Relaxed structures from a DFT study of AlEt3 adsorbed on Si0.5Ge0.5(100)-(2×1), with one Cl on each dimer atom

They can include metastable forms and reference structures, such as a clean host or a free molecule. Learned potentials proposed many of the starting structures, and made any amorphous part.

A slab (AlC6Cl8Ge28H31Si28), relaxed in r2SCAN+rVV10 with the first 32 atoms held:
102
Lattice="11.0667 0 0 0 11.0667 0 0 0 32" pbc="T T F"
H 3.596 0.844 5.008
H 9.13 0.837 5.006
H 4.705 1.918 5.013
H 10.255 1.961 5.027
H 0.814 3.579 5.035
H 6.37 3.603 5.013
H 1.926 4.693 5.019
H 7.489 4.716 5.039
H 9.122 6.337 5.039
H 3.593 6.367 5
H 4.722 7.495 5.027
H 10.248 7.492 5.04
H 0.82 9.111 5.042
H 6.348 9.117 5.04
H 1.931 10.231 5.012
H 7.464 10.232 5.009
Ge 2.767 0 5.954
Ge 8.3 0 5.954
Si 0 2.767 5.954
Ge 5.533 2.767 5.954
Ge 2.767 5.533 5.954
Si 8.3 5.533 5.954
Si 0 8.3 5.954
Si 5.533 8.3 5.954
Si 1.383 1.383 7.337
Ge 6.917 1.383 7.337
Si 4.15 4.15 7.337
Ge 9.683 4.15 7.337
Si 1.383 6.917 7.337
Si 6.917 6.917 7.337
Ge 4.15 9.683 7.337
Ge 9.683 9.683 7.337
Si 2.725 2.805 8.668
Si 0.048 5.513 8.696
Ge 5.535 5.533 8.718
Ge 2.753 8.281 8.734
Si 8.259 8.301 8.682
Si 5.546 11.048 8.709
Ge 0.002 0.043 8.759
Ge 8.331 2.742 8.778
Ge 4.115 1.383 9.987
Ge 9.662 6.897 9.985
Si 1.366 4.126 10.121
Si 6.935 4.159 10.059
Si 1.403 9.702 10.06
Si 9.714 1.401 10.216
Ge 4.16 6.923 10.21
Ge 6.905 9.665 10.155
Ge 5.538 2.771 11.37
Si 8.281 5.535 11.366
Ge 11.058 8.317 11.364
Si 2.772 11.057 11.377
Si 0.035 2.767 11.566
Ge 2.726 5.492 11.593
Si 5.535 8.311 11.627
Ge 8.335 11.063 11.614
Si 1.434 1.296 12.824
Si 6.966 6.84 12.831
Ge 6.832 1.414 12.933
Ge 4.219 4.099 12.931
Ge 9.65 4.228 12.861
Ge 1.295 6.966 12.928
Si 9.781 9.633 12.887
Si 4.105 9.772 12.851
Si 5.01 0.451 14.139
Ge 3.265 2.188 14.112
Ge 7.762 3.325 14.136
Si 6.04 5.092 14.12
Ge 8.814 7.776 14.054
Ge 2.256 8.88 14.102
Si 0.483 10.61 14.086
Si 10.549 6.028 14.157
Cl 11.024 0.087 15.986
Cl 5.575 5.614 16.039
Cl 8.075 8.438 16.02
Cl 2.707 2.697 16.136
Cl 11.001 5.509 16.078
Cl 2.818 8.379 16.126
Cl 5.478 11.039 16.07
Cl 8.264 2.858 16.182
H 0.073 8.274 17.284
H 8.312 11.057 17.445
H 8.312 5.724 17.865
C 10.899 8.333 18.354
C 8.273 11.003 18.536
H 6.107 6.822 18.638
Al 8.955 8.082 18.573
H 0.117 9.353 18.639
H 6.773 9.439 18.672
C 8.218 6.27 18.814
H 9.28 0.163 18.898
H 7.62 0.748 18.871
H 0.438 6.291 18.866
H 1.767 7.445 18.915
C 7.799 9.626 19.013
C 0.698 7.322 19.118
H 6.351 5.22 19.329
C 6.76 6.235 19.29
H 8.849 5.705 19.514
H 7.72 9.627 20.111
H 0.567 7.419 20.2
H 6.657 6.662 20.291

A slab (AlC6Cl8Ge28H31Si28), relaxed in r2SCAN+rVV10 with the first 32 atoms held:
102
Lattice="11.0667 0 0 0 11.0667 0 0 0 32" pbc="T T F"
H 3.596 0.844 5.008
H 9.13 0.837 5.006
H 4.705 1.918 5.013
H 10.255 1.961 5.027
H 0.814 3.579 5.035
H 6.37 3.603 5.013
H 1.926 4.693 5.019
H 7.489 4.716 5.039
H 9.122 6.337 5.039
H 3.593 6.367 5
H 4.722 7.495 5.027
H 10.248 7.492 5.04
H 0.82 9.111 5.042
H 6.348 9.117 5.04
H 1.931 10.231 5.012
H 7.464 10.232 5.009
Ge 2.767 0 5.954
Ge 8.3 0 5.954
Si 0 2.767 5.954
Ge 5.533 2.767 5.954
Ge 2.767 5.533 5.954
Si 8.3 5.533 5.954
Si 0 8.3 5.954
Si 5.533 8.3 5.954
Si 1.383 1.383 7.337
Ge 6.917 1.383 7.337
Si 4.15 4.15 7.337
Ge 9.683 4.15 7.337
Si 1.383 6.917 7.337
Si 6.917 6.917 7.337
Ge 4.15 9.683 7.337
Ge 9.683 9.683 7.337
Si 2.724 2.806 8.668
Si 0.047 5.513 8.697
Ge 5.535 5.534 8.717
Ge 2.752 8.281 8.735
Si 8.259 8.301 8.682
Si 5.546 11.049 8.709
Ge 0.001 0.044 8.758
Ge 8.331 2.742 8.778
Ge 4.114 1.384 9.986
Ge 9.66 6.896 9.988
Si 1.365 4.128 10.123
Si 6.935 4.16 10.057
Si 1.401 9.701 10.061
Si 9.714 1.403 10.216
Ge 4.16 6.924 10.21
Ge 6.905 9.666 10.155
Ge 5.536 2.776 11.367
Si 8.28 5.533 11.37
Ge 11.056 8.318 11.367
Si 2.77 11.058 11.375
Si 0.033 2.768 11.567
Ge 2.726 5.494 11.594
Si 5.535 8.31 11.627
Ge 8.334 11.065 11.613
Si 1.435 1.298 12.822
Si 6.966 6.839 12.833
Si 4.105 9.773 12.847
Ge 6.831 1.419 12.928
Ge 4.22 4.102 12.933
Ge 9.649 4.228 12.867
Ge 1.295 6.967 12.929
Si 9.779 9.638 12.889
Si 5.012 0.453 14.13
Ge 3.267 2.188 14.11
Ge 7.759 3.323 14.143
Si 6.038 5.095 14.13
Ge 8.815 7.777 14.053
Ge 2.256 8.884 14.1
Si 0.483 10.613 14.083
Si 10.551 6.03 14.16
Cl 11.018 0.088 15.984
Cl 5.548 5.621 16.044
Cl 8.051 8.36 16.028
Cl 2.707 2.686 16.137
Cl 10.998 5.525 16.085
Cl 2.82 8.4 16.127
Cl 5.491 11.047 16.059
Cl 8.263 2.831 16.184
H 0.108 8.389 17.338
H 8.266 5.752 17.667
H 8.373 10.997 17.658
C 10.925 8.373 18.407
Al 8.995 8.714 18.616
H 0.095 7.352 18.73
H 6.195 10.115 18.714
C 8.336 10.576 18.672
C 8.198 5.85 18.754
H 6.763 7.476 18.798
H 0.571 10.401 18.83
H 1.826 9.178 18.98
H 7.499 5.081 19.097
C 0.762 9.372 19.146
H 9.041 0.123 19.248
H 6.56 0.702 19.198
H 9.183 5.592 19.154
C 7.776 7.265 19.165
C 6.922 10.737 19.245
H 0.598 9.341 20.227
H 7.682 7.316 20.26
H 6.878 10.428 20.293

A slab (AlC6Cl8Ge28H31Si28), relaxed in r2SCAN+rVV10 with the first 32 atoms held:
102
Lattice="11.0667 0 0 0 11.0667 0 0 0 32" pbc="T T F"
H 3.596 0.844 5.008
H 9.13 0.837 5.006
H 4.705 1.918 5.013
H 10.255 1.961 5.027
H 0.814 3.579 5.035
H 6.37 3.603 5.013
H 1.926 4.693 5.019
H 7.489 4.716 5.039
H 9.122 6.337 5.039
H 3.593 6.367 5
H 4.722 7.495 5.027
H 10.248 7.492 5.04
H 0.82 9.111 5.042
H 6.348 9.117 5.04
H 1.931 10.231 5.012
H 7.464 10.232 5.009
Ge 2.767 0 5.954
Ge 8.3 0 5.954
Si 0 2.767 5.954
Ge 5.533 2.767 5.954
Ge 2.767 5.533 5.954
Si 8.3 5.533 5.954
Si 0 8.3 5.954
Si 5.533 8.3 5.954
Si 1.383 1.383 7.337
Ge 6.917 1.383 7.337
Si 4.15 4.15 7.337
Ge 9.683 4.15 7.337
Si 1.383 6.917 7.337
Si 6.917 6.917 7.337
Ge 4.15 9.683 7.337
Ge 9.683 9.683 7.337
Si 2.724 2.804 8.668
Si 0.048 5.513 8.696
Ge 5.537 5.533 8.718
Ge 2.754 8.28 8.735
Si 8.259 8.301 8.682
Si 5.546 11.048 8.71
Ge 0.001 0.045 8.758
Ge 8.331 2.743 8.779
Ge 4.113 1.382 9.986
Ge 9.661 6.896 9.985
Si 1.365 4.126 10.121
Si 6.937 4.161 10.062
Si 1.404 9.704 10.058
Si 9.714 1.403 10.217
Ge 4.162 6.923 10.21
Ge 6.904 9.664 10.155
Ge 5.535 2.773 11.367
Si 8.284 5.537 11.374
Ge 11.058 8.32 11.359
Si 2.771 11.057 11.378
Si 0.033 2.769 11.569
Ge 2.728 5.492 11.591
Si 5.536 8.31 11.63
Ge 8.334 11.063 11.612
Si 1.433 1.298 12.823
Si 6.966 6.84 12.839
Ge 6.829 1.416 12.928
Ge 4.22 4.099 12.932
Ge 9.652 4.23 12.873
Ge 1.296 6.969 12.918
Si 9.78 9.633 12.882
Si 4.105 9.771 12.853
Si 5.01 0.453 14.137
Ge 3.264 2.188 14.113
Ge 7.759 3.319 14.141
Si 6.036 5.095 14.128
Ge 8.818 7.779 14.058
Ge 2.25 8.88 14.099
Si 0.482 10.608 14.078
Si 10.559 6.035 14.16
Cl 11.054 0.053 15.995
Cl 5.536 5.651 16.031
Cl 8.129 8.481 16.026
Cl 2.707 2.698 16.137
Cl 11.05 5.546 16.079
Cl 2.755 8.402 16.144
Cl 5.469 11.028 16.066
Cl 8.277 2.789 16.168
H 8.253 5.502 17.363
H 10.941 8.33 17.687
H 5.639 8.369 17.676
C 8.391 5.728 18.429
Al 8.665 7.674 18.609
H 9.335 5.229 18.687
C 10.502 8.384 18.692
H 7.442 9.901 18.715
H 10.005 10.514 18.663
C 5.758 8.536 18.75
H 6.277 5.514 18.949
H 5.041 9.314 19.033
H 7.177 4.009 19.06
C 7.201 8.905 19.111
C 7.244 5.09 19.223
H 5.442 7.617 19.249
C 10.625 9.815 19.23
H 0.585 10.193 19.198
H 0.056 7.707 19.293
H 7.282 9.033 20.201
H 7.361 5.245 20.299
H 10.289 9.881 20.268

A slab (AlC6Cl8Ge28H31Si28), relaxed in r2SCAN+rVV10 with the first 32 atoms held:
102
Lattice="11.0667 0 0 0 11.0667 0 0 0 32" pbc="T T F"
H 3.596 0.844 5.008
H 9.13 0.837 5.006
H 4.705 1.918 5.013
H 10.255 1.961 5.027
H 0.814 3.579 5.035
H 6.37 3.603 5.013
H 1.926 4.693 5.019
H 7.489 4.716 5.039
H 9.122 6.337 5.039
H 3.593 6.367 5
H 4.722 7.495 5.027
H 10.248 7.492 5.04
H 0.82 9.111 5.042
H 6.348 9.117 5.04
H 1.931 10.231 5.012
H 7.464 10.232 5.009
Ge 2.767 0 5.954
Ge 8.3 0 5.954
Si 0 2.767 5.954
Ge 5.533 2.767 5.954
Ge 2.767 5.533 5.954
Si 8.3 5.533 5.954
Si 0 8.3 5.954
Si 5.533 8.3 5.954
Si 1.383 1.383 7.337
Ge 6.917 1.383 7.337
Si 4.15 4.15 7.337
Ge 9.683 4.15 7.337
Si 1.383 6.917 7.337
Si 6.917 6.917 7.337
Ge 4.15 9.683 7.337
Ge 9.683 9.683 7.337
Si 2.725 2.804 8.668
Si 0.048 5.512 8.696
Ge 5.537 5.533 8.717
Ge 2.754 8.28 8.734
Si 8.259 8.3 8.681
Si 5.546 11.048 8.709
Ge 0.002 0.044 8.757
Ge 8.332 2.741 8.778
Ge 4.114 1.382 9.987
Ge 9.662 6.896 9.984
Si 1.366 4.125 10.121
Si 6.936 4.159 10.058
Si 1.405 9.703 10.056
Si 9.715 1.401 10.216
Ge 4.162 6.922 10.209
Ge 6.904 9.664 10.155
Ge 5.536 2.772 11.368
Si 8.283 5.533 11.367
Ge 11.06 8.32 11.358
Si 2.771 11.055 11.377
Si 0.035 2.765 11.566
Ge 2.728 5.491 11.591
Si 5.536 8.309 11.628
Ge 8.335 11.061 11.611
Si 1.434 1.295 12.824
Si 6.967 6.837 12.831
Ge 6.83 1.413 12.926
Ge 4.22 4.099 12.933
Ge 9.652 4.226 12.863
Ge 1.297 6.969 12.917
Si 9.781 9.631 12.882
Si 4.104 9.769 12.852
Ge 8.819 7.772 14.05
Si 5.012 0.449 14.135
Ge 3.267 2.184 14.112
Ge 7.761 3.318 14.134
Si 6.041 5.093 14.124
Si 10.56 6.028 14.149
Ge 2.252 8.879 14.103
Si 0.481 10.608 14.083
Cl 11.032 0.079 15.987
Cl 5.564 5.642 16.035
Cl 8.11 8.455 16.015
Cl 2.716 2.69 16.138
Cl 11.052 5.517 16.062
Cl 2.779 8.388 16.139
Cl 5.475 11.019 16.063
Cl 8.27 2.807 16.168
H 8.336 5.5 17.441
H 10.999 8.353 17.391
H 5.76 8.434 17.856
C 10.71 8.308 18.45
C 8.445 5.782 18.497
Al 8.827 7.718 18.554
H 7.707 9.992 18.596
H 9.349 5.249 18.821
H 10.785 9.347 18.797
H 6.303 5.708 18.933
H 0.642 6.403 18.855
C 5.98 8.71 18.892
H 1.687 7.799 19.086
C 7.463 9.045 19.096
H 5.322 9.548 19.144
H 7.12 4.171 19.185
C 0.66 7.439 19.203
C 7.235 5.255 19.279
H 5.675 7.866 19.513
H 7.644 9.255 20.161
H 7.313 5.479 20.346
H 0.453 7.41 20.277

A slab (AlC6Cl8Ge28H31Si28), relaxed in r2SCAN+rVV10 with the first 32 atoms held:
102
Lattice="11.0667 0 0 0 11.0667 0 0 0 32" pbc="T T F"
H 3.596 0.844 5.008
H 9.13 0.837 5.006
H 4.705 1.918 5.013
H 10.255 1.961 5.027
H 0.814 3.579 5.035
H 6.37 3.603 5.013
H 1.926 4.693 5.019
H 7.489 4.716 5.039
H 9.122 6.337 5.039
H 3.593 6.367 5
H 4.722 7.495 5.027
H 10.248 7.492 5.04
H 0.82 9.111 5.042
H 6.348 9.117 5.04
H 1.931 10.231 5.012
H 7.464 10.232 5.009
Ge 2.767 0 5.954
Ge 8.3 0 5.954
Si 0 2.767 5.954
Ge 5.533 2.767 5.954
Ge 2.767 5.533 5.954
Si 8.3 5.533 5.954
Si 0 8.3 5.954
Si 5.533 8.3 5.954
Si 1.383 1.383 7.337
Ge 6.917 1.383 7.337
Si 4.15 4.15 7.337
Ge 9.683 4.15 7.337
Si 1.383 6.917 7.337
Si 6.917 6.917 7.337
Ge 4.15 9.683 7.337
Ge 9.683 9.683 7.337
Si 2.722 2.803 8.668
Si 0.046 5.513 8.695
Ge 5.537 5.532 8.716
Ge 2.75 8.283 8.733
Si 8.26 8.305 8.682
Si 5.546 11.05 8.708
Ge 0 0.045 8.761
Ge 8.332 2.742 8.781
Ge 4.115 1.384 9.987
Ge 9.661 6.898 9.984
Si 1.349 4.112 10.118
Si 6.937 4.163 10.061
Si 1.4 9.701 10.063
Si 9.712 1.401 10.224
Ge 4.162 6.925 10.2
Ge 6.919 9.683 10.155
Ge 5.545 2.767 11.368
Si 8.29 5.535 11.369
Ge 11.049 8.323 11.369
Si 2.77 11.058 11.377
Ge 8.336 0.015 11.642
Si 0.015 2.765 11.589
Ge 2.716 5.483 11.56
Si 5.548 8.319 11.601
Si 1.425 1.282 12.837
Si 6.971 6.86 12.809
Si 4.132 9.774 12.83
Ge 4.195 4.095 12.9
Ge 9.607 4.212 12.894
Ge 1.289 6.937 12.9
Si 9.781 9.635 12.914
Ge 6.85 1.466 12.966
Si 6.024 5.101 14.039
Ge 2.303 8.825 14.043
Si 5.023 0.459 14.125
Ge 3.264 2.183 14.095
Si 10.535 6.029 14.138
Ge 8.806 7.78 14.078
Si 0.545 10.541 14.088
Ge 7.73 3.364 14.247
Cl 5.506 5.806 15.938
H 8.78 1.101 16.116
H 10.036 2.346 16.105
Cl 2.678 2.721 16.109
Cl 10.968 5.541 16.087
Cl 2.822 8.325 16.086
Cl 8.24 8.334 16.098
Cl 0.262 10.861 16.094
Cl 5.489 11.045 16.064
C 8.014 3.126 16.174
C 9.056 2.082 16.508
H 7.033 2.876 16.585
H 8.282 4.113 16.558
H 2.622 5.48 17.381
H 9.166 1.98 17.591
H 7.808 5.91 17.947
C 2.836 5.469 18.457
H 5.883 7.39 18.636
Al 4.747 5.131 18.674
Cl 5.356 3.091 18.764
H 2.096 3.447 18.847
H 2.624 6.491 18.794
H 0.846 4.687 18.947
C 7.561 6.058 19.001
C 1.899 4.475 19.158
C 6.092 6.456 19.174
H 8.243 6.825 19.38
H 7.788 5.125 19.521
H 2.019 4.504 20.243
H 5.896 6.697 20.229

A slab (AlC6Cl8Ge28H31Si28), relaxed in r2SCAN+rVV10 with the first 32 atoms held:
102
Lattice="11.0667 0 0 0 11.0667 0 0 0 32" pbc="T T F"
H 3.596 0.844 5.008
H 9.13 0.837 5.006
H 4.705 1.918 5.013
H 10.255 1.961 5.027
H 0.814 3.579 5.035
H 6.37 3.603 5.013
H 1.926 4.693 5.019
H 7.489 4.716 5.039
H 9.122 6.337 5.039
H 3.593 6.367 5
H 4.722 7.495 5.027
H 10.248 7.492 5.04
H 0.82 9.111 5.042
H 6.348 9.117 5.04
H 1.931 10.231 5.012
H 7.464 10.232 5.009
Ge 2.767 0 5.954
Ge 8.3 0 5.954
Si 0 2.767 5.954
Ge 5.533 2.767 5.954
Ge 2.767 5.533 5.954
Si 8.3 5.533 5.954
Si 0 8.3 5.954
Si 5.533 8.3 5.954
Si 1.383 1.383 7.337
Ge 6.917 1.383 7.337
Si 4.15 4.15 7.337
Ge 9.683 4.15 7.337
Si 1.383 6.917 7.337
Si 6.917 6.917 7.337
Ge 4.15 9.683 7.337
Ge 9.683 9.683 7.337
Si 2.728 2.805 8.669
Si 0.051 5.515 8.695
Ge 5.535 5.533 8.719
Ge 2.753 8.28 8.739
Si 8.258 8.3 8.681
Si 5.544 11.046 8.709
Ge 0.003 0.041 8.756
Ge 8.329 2.744 8.778
Ge 4.115 1.38 9.99
Ge 9.666 6.9 9.983
Si 1.38 4.139 10.119
Si 6.936 4.163 10.063
Si 1.399 9.701 10.063
Si 9.714 1.399 10.209
Ge 4.161 6.92 10.216
Ge 6.888 9.649 10.153
Ge 5.53 2.778 11.373
Si 8.279 5.552 11.364
Ge 11.059 8.316 11.373
Si 2.768 11.055 11.38
Si 0.046 2.775 11.539
Ge 2.741 5.494 11.618
Si 5.53 8.293 11.649
Ge 8.329 11.044 11.585
Si 1.433 1.318 12.809
Ge 9.673 4.236 12.824
Ge 6.821 1.376 12.903
Si 6.961 6.818 12.862
Ge 1.299 6.973 12.95
Si 9.751 9.624 12.877
Si 4.082 9.758 12.867
Ge 4.249 4.109 12.966
Ge 7.775 3.302 14.033
Si 0.421 10.662 14.044
Si 5.003 0.435 14.13
Ge 3.269 2.188 14.116
Si 10.541 6.035 14.15
Ge 8.801 7.774 14.084
Ge 2.179 8.945 14.117
Si 6.085 5.061 14.185
H 3.786 6.217 15.799
H 5.058 7.447 15.774
Cl 10.947 0.141 15.936
C 5.794 5.41 16
Cl 5.532 10.967 16.03
Cl 8.537 2.886 16.086
Cl 11.014 5.544 16.081
Cl 8.235 8.29 16.108
Cl 2.723 2.692 16.154
C 4.753 6.498 16.223
Cl 2.46 8.731 16.254
H 6.759 5.683 16.441
H 5.488 4.469 16.465
H 4.596 6.682 17.287
H 5.553 2.542 17.443
H 10.886 2.811 17.792
Cl 8.214 0.041 18.385
Al 7.804 2.134 18.501
C 5.901 2.598 18.482
H 5.775 3.648 18.778
C 10.696 2.75 18.867
H 9.13 4.256 18.92
H 5.113 0.646 19.064
H 10.861 1.71 19.158
H 3.949 1.955 19.248
C 9.276 3.21 19.217
C 5.007 1.696 19.345
H 0.393 3.355 19.364
H 9.15 3.207 20.31
H 5.263 1.769 20.405
